Simulation summary

We ran r²SCAN ΔSCF on a Ga atom (with a share of the trapped electrons; neighbours O at 1.88, 1.88 and 1.93 Å; nearest metal Ga at 2.47 Å; 1.5 Å from the defect) at an O vacancy with one H 2.8 Å away (charge -1; as H on metal; the missing O was bonded to 3 Ga; the metals nearest to the vacant site are Ga at 1.5 Å, Ga at 1.7 Å, Ga at 2.2 Å, Ga at 3.2 Å and Ga at 3.3 Å) in amorphous InGaO_x (In/Ga = 1/5) (remark: not checked against measurements; a learned potential made the glass; metals trap two of the electrons, and in HSE06 such forms are almost never as stable as charge +1; without the cell's charged background, about 0.2 eV higher per unit of positive charge) and found that its Ga 2p XPS binding energy shift vs. the mean over Ga atoms in the defect-free film is -0.51 eV.

We ran HSE06 ΔSCF on r²SCAN geometries on a Ga atom (with a share of the trapped electrons; neighbours O at 1.84, 1.97 and 2.02 Å; nearest metal Zn at 2.33 Å; 2.67 Å from the defect) at interstitial H (charge -1; as a hydroxyl; nearest metals Zn at 2.4 Å, Zn at 2.4 Å, Zn at 2.5 Å, Zn at 2.6 Å and Ga at 2.7 Å) in amorphous GaZnO_x (Ga/Zn = 1/1) (remark: not checked against measurements; a learned potential made the glass; metals trap two of the electrons; includes a lasting rearrangement of the glass; without the cell's charged background, about 0.2 eV higher per unit of positive charge) and found that its Ga 2p XPS binding energy shift vs. the mean over Ga atoms in the defect-free film is -0.89 eV.